Computed values

- trigonal Mg3As2: PET-OMAD-S (machine-learned potential) C44 26.21 GPa, Poisson's ratio (Voigt–Reuss–Hill average) 0.303, longitudinal sound velocity vl (polycrystalline) 4.959 km s⁻¹, transverse wave speed cT in a polycrystalline solid 2.634 km s⁻¹, Debye temperature (elastic) 317.8 K
- monoclinic Ge7Si5 (Cm): PET-OMat-S (machine-learned potential) E_f 0.02 eV per atom
- orthorhombic BC2N (Pmm2), under uniaxial strain of +4.5% in the [010] direction, other dimensions fixed: GW (G0W0@PBE) calculated direct band gap 2.594 eV
- orthorhombic AlGaBiInSb4 (Aem2), -1% biaxial strain parallel to (100): PBEsol mean atomic volume 33.3 Å^3/atom
- tetragonal AlCo2Tb5 (I4/mcm): PBE mean atomic volume 23.7 Å^3/atom
- monoclinic InSc4N5 (C2/m): PBEsol mean atomic volume 11.4 Å^3/atom
- rhombohedral Al2Cu3Co2 (R3m), +1% biaxial strain parallel to (0001): PBEsol density of states within about 0.2 eV of the Fermi energy 0.762 states/eV per atom, spin polarisation of the electronic states near the Fermi level -49.51 %, highest spin moment of any atom 1.624 Bohr magnetons, strain-induced change in total energy 2.174 meV/atom, ⟨σ∥⟩ (tension positive) 2.961 GPa
- trigonal Ge2InBiTe5 (P-3m1): r2SCAN (remark: doubtful: it includes the strain energy of another functional's geometry) E_f -0.17 eV per atom
- PtSe2, 2D form, biaxial strain ε∥ = -1.5%: PBEsol strain-induced change in total energy 5.771 meV/atom, mean in-plane 2D stress (positive = tensile) -1.464 N/m
- CsCl-type ZnAu, at 10 gigapascals: PBEsol unit-cell edge length a 3.068 angstrom, ρ 15.09 g/cc, average nearest-neighbour interatomic distance 2.657 angstrom, shortest bond length from Au to its first coordination sphere 2.657 angstrom, longest Au bond length in the first coordination shell 2.657 angstrom, relative volume change -5.788 %; vs expt.: ZnAu (B2 (CsCl type), Pm-3m) at ambient pressure: a = 3.146 Å
- orthorhombic InB3N3As (Pmm2), at 2 gigapascals: PBE+D3(BJ) longest In bond length in the first coordination shell 2.210 angstrom, relative volume change -11.36 %
- orthorhombic Co3Fe4Mn (Cmm2): WC magnetic moment 2.07 Bohr magnetons per atom